Simulation summary

## CdInGa4 (I-4m2)
HISS results
calculated band gap: 0.00 eV